Computed values

We ran r²SCAN on interstitial H in loosely packed, low-density amorphous InGaZnO4 (4.75 g/cm³) (Zn–H–Ga bridge in charge state 0, Zn–H 1.68 Å, H–Ga 1.95 Å, min. H···O separation 2.62 Å) (remark: a learned potential made the glass) and found that its net Bader charge of H is -0.29 e.
We ran r²SCAN+rVV10//rev-vdW-DF2 on CH2CHNH on the Al/Ni-terminated (110) surface of NiAl (remark: the same calculation in rev-vdW-DF2 missed its lab check) and found that its formation energy relative to CH4(g), NH3(g) and H2(g) is 2.18 eV.
When the band of the rock of CH3 bonded to Si (the highest in wavenumber of 3 such; 3 modes per cell) at the reacting site after the step Si-H* + SiMe3(NMe2) → Si-SiMe3* + HNMe2 on Si(100)-(2×1) with the dangling bond of each dimer atom saturated by H (simulation cell of 1.2 nm²) is calculated with GGA-PBEsol (remark: not checked against measurements; the product may have lower forms; rough, from few k-points), the IR band intensity per simulation cell (sum over both field directions parallel to the surface) is 260 km/mol.
When a manganese-on-magnesium substitution (Mn(Mg)) in magnesium monoxide (MgO) [Fm-3m] (most stable geometry for each charge state) is calculated with HSE (remark: not checked against measurements), the (+1/+2) CTL above the VBM is 1.65 eV, the shift per unit pressure of the (+2/+1) defect level measured from the valence band edge, E_T − E_V is 2 meV/GPa and the d(E_C − E_T)/dp, +2/+1 level is 63 meV/GPa.